{"compound": "Si (silicon)", "system": "interstitial chromium, defect density 1e20 cm-3, +1 charge state, 5 unpaired spins, electron-phonon scattering not included", "method": "PBEsol (partly with r2SCAN force constants) + T-matrix and Boltzmann transport", "remark": "the same calculation in r2SCAN missed its lab check on dopants that give free carriers; leaves out scattering by the defect's spin or reorientation", "lattice thermal conductivity at 300 K (free paths limited by boundaries to 20 nm) [W/(m K)]": 11.6, "lattice thermal conductivity at 300 K (free paths limited by boundaries to 100 nm) [W/(m K)]": 21.6, "lattice thermal conductivity at 300 K (free paths limited by boundaries to 1000 nm) [W/(m K)]": 36.3}
{"compound": "wurtzite AlN", "space_group": "P63mc", "system": "P on Al's site, charge +2, no free-carrier scattering, 1e20 defects/cm³, averaged over directions", "method": "PBEsol (partly with r2SCAN force constants) + T-matrix and Boltzmann transport", "remark": "the same calculation in r2SCAN missed its lab check on dopants that give free carriers", "lattice thermal conductivity at 300 K (with only the defect's mass change) [W/(m K)]": 307}
{"compound": "4H-SiC", "space_group": "P63mc", "system": "Li on Si's site, 4H polytype, quasi-cubic (k) Si site, charge -3, no free-carrier scattering, 1e20 defects/cm³, averaged over directions", "method": "HSE06 (partly with r2SCAN force constants) + T-matrix and Boltzmann transport", "remark": "the same calculation in r2SCAN missed its lab check on dopants that give free carriers; the defect's scattering is probably a little low", "lattice thermal conductivity at 300 K (with only the defect's force-constant change) [W/(m K)]": 255}
{"compound": "zinc-blende InAs", "space_group": "F-43m", "system": "Ti on In's site, charge +1, no free-carrier scattering", "method": "HSE06 (partly with r2SCAN force constants) + T-matrix and Boltzmann transport", "remark": "the same calculation in r2SCAN missed its lab check on dopants that give free carriers; the defect's scattering is probably a little low", "lattice thermal conductivity at 300 K (1e17 defects/cm³) [W/(m K)]": 27.2, "lattice thermal conductivity at 300 K (1e18 defects/cm³) [W/(m K)]": 27.0, "lattice thermal conductivity at 300 K (1e19 defects/cm³) [W/(m K)]": 25.3, "lattice thermal conductivity at 300 K (1e20 defects/cm³) [W/(m K)]": 17.3, "lattice thermal conductivity at 300 K (1e21 defects/cm³) [W/(m K)]": 7.57}
{"compound": "β-Si3N4", "space_group": "P63/m", "system": "Y on Si's site, charge -1, no free-carrier scattering, averaged over directions", "method": "HSE06 (partly with r2SCAN force constants) + T-matrix and Boltzmann transport", "remark": "the same calculation in r2SCAN missed its lab check on dopants that give free carriers; the defect's scattering is probably a little low; rough, as it's largely extrapolated to long waves; this method makes the pure crystal's conductivity far too high", "lattice thermal conductivity at 300 K (1e21 defects/cm³) [W/(m K)]": 17.9}
{"compound": "ZnInGaO4 (indium gallium zinc oxide)", "space_group": "R3m", "system": "titanium on the gallium site, ordered cell, q = +1, no phonon-electron scattering, isotropic average", "method": "HSE06 (partly with r2SCAN force constants) + T-matrix and Boltzmann transport", "remark": "the same calculation in r2SCAN missed its lab check on dopants that give free carriers; the defect's scattering is probably a little low; the real, disordered material conducts heat much less well", "lattice thermal conductivity at 300 K (1e17 defects/cm³) [W/(m K)]": 25.4, "lattice thermal conductivity at 300 K (1e18 defects/cm³) [W/(m K)]": 25.4, "lattice thermal conductivity at 300 K (1e19 defects/cm³) [W/(m K)]": 25.3, "lattice thermal conductivity at 300 K (1e20 defects/cm³) [W/(m K)]": 24.7, "lattice thermal conductivity at 300 K (1e21 defects/cm³) [W/(m K)]": 20.4}
{"compound": "InP (indium phosphide)", "system": "hafnium on the indium site, defects of charge +1, ignoring scattering from mobile carriers", "method": "r2SCAN + T-matrix and Boltzmann transport", "remark": "this method missed its lab check on dopants that give free carriers; the defect's scattering is probably a little low", "lattice thermal conductivity at 300 K (1e17 defects/cm³) [W/(m K)]": 64.1, "lattice thermal conductivity at 300 K (1e18 defects/cm³) [W/(m K)]": 63.0, "lattice thermal conductivity at 300 K (1e19 defects/cm³) [W/(m K)]": 54.7, "lattice thermal conductivity at 300 K (1e20 defects/cm³) [W/(m K)]": 31.2, "lattice thermal conductivity at 300 K (1e21 defects/cm³) [W/(m K)]": 12.6}
{"compound": "cubic diamond (carbon)", "system": "tungsten on a lattice site, neutral defect with 2 unpaired electrons", "method": "r2SCAN + T-matrix and Boltzmann transport", "remark": "this method missed its lab check; leaves out scattering by the defect's spin or reorientation; rough, as it's largely extrapolated to long waves", "lattice thermal conductivity at 300 K (1e21 defects/cm³) [W/(m K)]": 77.5}